First-principles data

harmonic transition-state theory on rev-vdW-DF2 run on TiF2(ads) → TiF(ads) + F(ads) on Si-terminated C54-phase TiSi2(111) (remark: this method missed its lab check on barriers) finished: log10 of the forward rate constant in s⁻¹ (200 °C) = 8.4, log10 of the forward rate constant in s⁻¹ (300 °C) = 9.1, log10 of the forward rate constant in s⁻¹ (400 °C) = 9.5, log10 of the backward rate constant in s⁻¹ (300 °C, per site at unit coverages) = 9.6
harmonic transition-state theory on r2SCAN+rVV10//rev-vdW-DF2 run on CHCHO* → HCO* + CH* on Mo(110) (remark: the same calculation in rev-vdW-DF2 missed its lab check on barriers) finished: log10 of the forward rate constant in s⁻¹ (200 °C) = 6.8, log10 of the forward rate constant in s⁻¹ (300 °C) = 7.9, log10 of the forward rate constant in s⁻¹ (400 °C) = 8.7, log10 of the backward rate constant in s⁻¹ (300 °C, per site at unit coverages) = 0.9
harmonic transition-state theory on optB88-vdW//rev-vdW-DF2 run on reaction Ni(EtCp)* + H* → Ni* + EtCpH* on Ni-terminated δ-Ni2Si(100) (axes b < a < c), EtCpH: 1-ethylcyclopentadiene (remark: the same calculation in rev-vdW-DF2 missed its lab check on barriers; the saddle is only one stage's, and another may be higher; DFT didn't follow the whole path) finished: log10 of the forward rate constant in s⁻¹ (200 °C, per site at unit coverages) = 5.2, log10 of the forward rate constant in s⁻¹ (300 °C, per site at unit coverages) = 6.6, log10 of the forward rate constant in s⁻¹ (400 °C, per site at unit coverages) = 7.6, log10 of the backward rate constant in s⁻¹ (300 °C, per site at unit coverages) = 7.9
harmonic transition-state theory on r2SCAN+rVV10//rev-vdW-DF2 run on conversion of adsorbed CH3C and adsorbed oxygen into adsorbed CH2C and adsorbed OH on Rh(211) (remark: the same calculation in rev-vdW-DF2 missed its lab check on barriers; the slab's lower magnetic state isn't used) finished: log10 of the forward rate constant in s⁻¹ (200 °C, per site at unit coverages) = 5.0, log10 of the forward rate constant in s⁻¹ (300 °C, per site at unit coverages) = 6.3, log10 of the forward rate constant in s⁻¹ (400 °C, per site at unit coverages) = 7.2, log10 of the backward rate constant in s⁻¹ (300 °C, per site at unit coverages) = 3.3